Simulation summary

rutile-structured GeO2 (110) surface without adsorbates, etch step *GeCl2 + HCl(g) → *GeCl2-Cl + H (on 1 O) (HCl splitting its H-Cl bond; once the site has reacted with 2 HCl), 1.07 nm² cell by r2SCAN+rVV10 (remark: other bonds change too; sensitive to the slab's thickness) → zero-point correction to the reaction energy (from the separated reactants to the product) 0.15 eV
third TS in the aqueous-phase cleavage of the Si-N bond of SiF3-NHSiH3 (a cluster model of silicon nitride) by F⁻ ion, 2 further explicit waters, etchant at 1 mol/L, associative path; at this point: 2 H transfers by ωB97M-V/SMD//B3LYP-D4 → Si-N Wiberg bond order (bond to the leaving group) 0.52, intrinsic atomic orbital charge on the central Si 1.96 e, intrinsic atomic orbital charge on the leaving N -1.06 e
amorphous In-Zn oxide (In:Zn = 1:5), H atom (neighbours Zn at 1.75 Å (which has 3 O), Zn at 1.80 Å (3 O); nearest O at 2.70 and 2.79 Å) at an O vacancy holding one H (charge 0; as H on metal; the missing O was bonded to 1 In and 3 Zn; nearest metals Zn at 1.9 Å, Zn at 2.2 Å, Zn at 2.2 Å, In at 2.7 Å and Zn at 3.1 Å) by HSE06 on r2SCAN geometries (remark: not checked against measurements; a learned potential made the glass; it may ionize in a larger cell; this form is never the stable one in HSE06) → isotropic ¹H hyperfine coupling 18.8 MHz, principal ¹H hyperfine value (smallest in size) 16.7 MHz, principal ¹H hyperfine value (middle in size) 16.8 MHz, principal ¹H hyperfine value (largest in size) 22.7 MHz
α-cristobalite SiO2(101) slab carrying 4.9 NH2 per nm² of surface, surface N atom (bonded to 2 H and Si, and to Al of the adsorbate; donating an H bond to N; 0.4 Å below the adsorbate-free surface's top heavy atom) beside the adsorbed product of the step N-H* + AlCl3 → N-AlCl2* + HCl, coverage 0.61 per nm² by r2SCAN+rVV10 (remark: one of several forms of this termination; the surface is metastable, as it has a lower form; the product may have lower forms) → shortest bond length N-H 1.02 Å, longest bond length N-H 1.04 Å, bond length N-Si 1.80 Å, bond length N-Al (to the adsorbate) 1.99 Å, hydrogen-bond length from H to its acceptor (donated to N) 2.15 Å
amorphous Ga2O3, O atom (bonded to 3 Ga; 3.43 Å from the defect) at an O vacancy with one H 2.6 Å away (charge -1; as H on metal; the missing O was bonded to 4 Ga; the metals nearest to the vacant site are Ga at 1.5 Å, Ga at 1.8 Å, Ga at 2.3 Å, Ga at 2.3 Å and Ga at 3.3 Å) by LAK on r2SCAN geometries (remark: such values missed their lab check; a learned potential made the glass; metals trap two of the electrons) → quadrupole coupling C_Q of ¹⁷O 5.26 MHz
hydroxylated monoclinic HfO2(-111), with 2.3 terminal OH and 2.3 bridging OH per nm², band of the Mo-Cl stretch of Cl bonded to Mo (mixed with the Hf-O stretch of O bonded to Hf and Mo; one mode per cell) at the reacting site before the step O-H* + O-MoO2Cl* → (O)2MoO2* + HCl (earlier: MoO2Cl2 binds at O-H and loses Cl as HCl), 1.3 nm² cell by PBEsol (remark: other bonds also changed, which the equation doesn't show) → mean length of the stretching bonds 2.262 Å
the gas-phase protolysis InCl3 + CH3C(O)OH → In(CH3C(O)O)Cl2 + HCl by ωB97M-V//ωB97X-D3(BJ) → Eckart tunneling factor at the highest transition state (100 °C) 1, Eckart tunneling factor at the highest transition state (200 °C) 1, Eckart tunneling factor at the highest transition state (300 °C) 1, Eckart tunneling factor at the highest transition state (400 °C) 1
pristine (-111) facet of m-ZrO2, surface O atom (bonded to 3 Zr, and to Ga of the adsorbate; 0.6 Å below the adsorbate-free surface's top heavy atom) beside intact adsorbed GaMe3, coverage 0.75 per nm² by r2SCAN+rVV10 → shortest bond length O-Zr 2.19 Å, longest bond length O-Zr 2.30 Å, bond length O-Ga (to the adsorbate) 2.01 Å